Computed values

[rev-vdW-DF2] Rh/1H-TaS2 monolayer with one upper-face S monovacancy (one Rh atom, no substrate), at the saddle point for penetration through the sheet: height relative to the layer mid-plane (negative below) = 0.10 angstrom, atoms-in-molecules (AIM) charge on Rh = -0.18 e, Hirshfeld spin population of Rh, N↑ − N↓ = 0.00 Bohr magnetons, net spin moment = 0 Bohr magnetons, nearest-neighbor Rh–S distance = 2.31 angstrom, nearest-neighbor Rh–Ta distance = 2.56 angstrom
[r2SCAN+rVV10] one Ru atom on free-standing monolayer GaSe with one Se vacancy in the upper face, where it lands from below (remark: this method missed its lab check): height relative to the layer mid-plane (negative below) = -3.85 angstrom
[r2SCAN+rVV10] single Au atom on a free-standing 1H-MoS2 sheet one layer thick, with one S vacancy on its upper face, stretched 4% biaxially, adsorbed from below (remark: this method missed its lab check): height relative to the layer mid-plane (negative below) = -3.65 angstrom
[r2SCAN+rVV10] one lithium atom on an unsupported 1T-phase SnS2 monolayer with one sulfur vacancy on the upper side, at the saddle point for penetration through the sheet: height relative to the layer mid-plane (negative below) = 0.93 angstrom, atoms-in-molecules (AIM) charge on Li = 0.87 e, Hirshfeld spin population of Li, N↑ − N↓ = 0.01 Bohr magnetons, net spin moment = 1 Bohr magnetons, nearest-neighbor Li–S distance = 2.33 angstrom, nearest-neighbor Li–Sn distance = 2.61 angstrom